{"formula": "antipolar Pbca HfO2 (010) slab in vacuum (6 cation layers)", "case": "clean surfaces, biaxial strain ε = +3%, indices of the 10.0 × 5.2 × 5.0 Å bulk cell", "xc": "r2SCAN+rVV10", "remark": "not checked against measurements", "layer-averaged bond length for cation layer 1 (layer 1 outermost, both faces averaged) [Å]": 2.046, "layer-averaged bond length for cation layer 2 (layer 1 outermost, both faces averaged) [Å]": 2.132, "layer-averaged bond length for cation layer 3 (layer 1 outermost, both faces averaged) [Å]": 2.148}
{"formula": "antipolar Pbca ZrO2 (001) slab in vacuum (6 cation layers)", "case": "clean surfaces, biaxial strain ε = +1.5%, indices of the 10.1 × 5.3 × 5.1 Å bulk cell", "xc": "r2SCAN+rVV10", "remark": "not checked against measurements", "layer-averaged bond length for cation layer 1 (layer 1 outermost, both faces averaged) [Å]": 2.065, "layer-averaged bond length for cation layer 2 (layer 1 outermost, both faces averaged) [Å]": 2.171, "layer-averaged bond length for cation layer 3 (layer 1 outermost, both faces averaged) [Å]": 2.160}
{"formula": "a free-standing (001) film of 8 cation layers cut from polar orthorhombic (Pca21) Hf0.5Zr0.5O2", "case": "polar axis c, Hf and Zr in alternate planes, in-plane lattice relaxed, with areas as cut, bare, faces named by its polarization as cut", "xc": "r2SCAN+rVV10", "remark": "not checked against measurements; the film left that phase as it relaxed, and what it became depends on the search", "average bond length d_avg in cation layer 1 counted from the face on the positive side of the polarization [Å]": 2.070, "average bond length d_avg in cation layer 2 counted from the face on the positive side of the polarization [Å]": 2.112, "average bond length d_avg in cation layer 3 counted from the face on the positive side of the polarization [Å]": 2.123, "average bond length d_avg in cation layer 4 counted from the face on the positive side of the polarization [Å]": 2.124, "average bond length d_avg in cation layer 5 counted from the face on the positive side of the polarization [Å]": 2.124, "average bond length d_avg in cation layer 6 counted from the face on the positive side of the polarization [Å]": 2.123}
{"formula": "free-standing α-Al2O3(11-20) thin film (corundum, R-3c, 6 cation layers)", "case": "indexed with a = 4.8 Å, b = 4.8 Å, c = 13.0 Å, coverage of 2 HF per 36 Å² on each surface", "xc": "r2SCAN+rVV10", "remark": "not checked against measurements", "layer-averaged bond length for cation layer 1 (layer 1 outermost, both faces averaged) [Å]": 1.861, "layer-averaged bond length for cation layer 2 (layer 1 outermost, both faces averaged) [Å]": 1.897, "layer-averaged bond length for cation layer 3 (layer 1 outermost, both faces averaged) [Å]": 1.899}